Calculated properties

Mg<sub>3</sub>Rh<sub>2</sub>NiIn<sub>3</sub> (10-10) surface (P-62m), film thickness 13.1 Å
functional: DFT (r2SCAN)
remark: doubtful
mean density of states in a window of roughly ±0.2 eV centred on E<sub>F</sub>: 0.463 states/eV per atom

Cr2Mn (P-3m1), (11-20) surface, 9.8 Å film
functional: HISS
mean density of states in a window of roughly ±0.2 eV centred on E<sub>F</sub>: 0.694 states/eV per atom

Ag<sub>4</sub>CuIn (110) surface (P4/mmm), film thickness 6.3 Å
functional: DFT (r2SCAN)
remark: doubtful
mean density of states in a window of roughly ±0.2 eV centred on E<sub>F</sub>: 0.467 states/eV per atom

CrSi2-type TaGe<sub>2</sub>
functional: DFT (r2SCAN)
mean density of states in a window of roughly ±0.2 eV centred on E<sub>F</sub>: 0.359 states/eV per atom

MnRuNiAl (F-43m)
functional: DFT-LDA
mean density of states in a window of roughly ±0.2 eV centred on E<sub>F</sub>: 0.746 states/eV per atom
average band velocity magnitude at E<sub>F</sub>: 1.618 10⁵ m/s
spin polarization near the Fermi level: 62.21 %
highest spin magnetic moment among all atomic sites: 2.986 μ_B

PtAuGa<sub>2</sub>, film, in (110) orientation,, ≈9-Å-thick layer with the outermost Ga substituted by In, indices in the ordered crystal's lattice basis
functional: MS1
remark: doubtful
mean density of states in a window of roughly ±0.2 eV centred on E<sub>F</sub>: 0.488 states/eV per atom

Zr<sub>4</sub>Cu<sub>3</sub> (101) surface (I4/mmm), film thickness 12.7 Å
functional: DFT (r2SCAN)
mean density of states in a window of roughly ±0.2 eV centred on E<sub>F</sub>: 0.771 states/eV per atom

full-Heusler TiRu<sub>2</sub>Ge (110) surface, film thickness 8.5 Å
functional: DFT (PBEsol)
mean density of states in a window of roughly ±0.2 eV centred on E<sub>F</sub>: 0.562 states/eV per atom

YZrZn<sub>2</sub>, film, in (110) orientation,, thickness t ≈ 7 Å (ordered-cell indices)
functional: WC
mean density of states in a window of roughly ±0.2 eV centred on E<sub>F</sub>: 1.213 states/eV per atom

Zr2TiN (P63/mmc), (10-10) surface, 11.0 Å film
functional: DFT (r2SCAN)
mean density of states in a window of roughly ±0.2 eV centred on E<sub>F</sub>: 1.131 states/eV per atom

Mg<sub>3</sub>Ni<sub>2</sub>In<sub>2</sub> (0001) surface (R-3m), film thickness 13.9 Å
functional: hybrid DFT (HSE06)
mean density of states in a window of roughly ±0.2 eV centred on E<sub>F</sub>: 0.269 states/eV per atom

YInSn (P3m1)
functional: DFT (PBEsol)
mean density of states in a window of roughly ±0.2 eV centred on E<sub>F</sub>: 0.142 states/eV per atom

CaZr5N6 (C2/m), (010) surface, 14.6 Å film
functional: r2SCAN+SOC
mean density of states in a window of roughly ±0.2 eV centred on E<sub>F</sub>: 0.315 states/eV per atom

La<sub>2</sub>Ir<sub>2</sub>Cu (100) surface (Immm), film thickness 4.3 Å
functional: BEEF-vdW
remark: doubtful
mean density of states in a window of roughly ±0.2 eV centred on E<sub>F</sub>: 0.671 states/eV per atom

Nb<sub>5</sub>Pd<sub>4</sub>Au (101) surface (P4/mmm), film thickness 11.1 Å
functional: r2SCAN+D3(BJ)
mean density of states in a window of roughly ±0.2 eV centred on E<sub>F</sub>: 0.900 states/eV per atom

Ta<sub>2</sub>WAl (110) surface (P4/mmm), film thickness 9.4 Å
functional: vdW-DF3-opt2
mean density of states in a window of roughly ±0.2 eV centred on E<sub>F</sub>: 0.777 states/eV per atom

BaRhPdSb<sub>2</sub> (100) surface (P4/nmm), film thickness 7.0 Å
functional: r2SCAN+D3(BJ)+SOC
mean density of states in a window of roughly ±0.2 eV centred on E<sub>F</sub>: 0.779 states/eV per atom

WFePt<sub>2</sub> (100) surface (I4/mmm), film thickness 5.7 Å
functional: DFT (r2SCAN)
mean density of states in a window of roughly ±0.2 eV centred on E<sub>F</sub>: 0.644 states/eV per atom
spin polarization near the Fermi level: -36.33 %
highest spin magnetic moment among all atomic sites: 3.199 μ_B

W2N3 (P63/mmc), sheet, 2 layers
functional: optB88-vdW
mean density of states in a window of roughly ±0.2 eV centred on E<sub>F</sub>: 0.399 states/eV per atom

ScAgAs<sub>2</sub>, film, in (101) orientation,, thickness t ≈ 11 Å (ordered-cell indices)
functional: vdW-DF-C09
mean density of states in a window of roughly ±0.2 eV centred on E<sub>F</sub>: 0.416 states/eV per atom

TiVO4 (Pmma), (100) surface, 7.6 Å film
functional: DFT (r2SCAN)
mean density of states in a window of roughly ±0.2 eV centred on E<sub>F</sub>: 0.152 states/eV per atom
spin polarization near the Fermi level: 99.99 %
highest spin magnetic moment among all atomic sites: 1.234 μ_B

Ru<sub>2</sub>Ir<sub>2</sub>CuAl<sub>3</sub> (11-20) surface (R-3m), film thickness 4.2 Å
functional: DFT (r2SCAN)
mean density of states in a window of roughly ±0.2 eV centred on E<sub>F</sub>: 1.075 states/eV per atom

Nb3MoRu2 (Cmmm), (100) surface, 8.9 Å film
functional: HISS
mean density of states in a window of roughly ±0.2 eV centred on E<sub>F</sub>: 0.528 states/eV per atom

WMo<sub>2</sub>AlN<sub>4</sub> (11-20) surface (P3m1), film thickness 4.4 Å
functional: hybrid DFT (HSE06)
remark: doubtful: a missing or small moment may come from starting with too little spin, or none
mean density of states in a window of roughly ±0.2 eV centred on E<sub>F</sub>: 0.174 states/eV per atom